Computed values

At the r²SCAN+rVV10 level, Sb3Te2S2 [C2/m] shows an atomic volume of 29.4 Å^3/atom.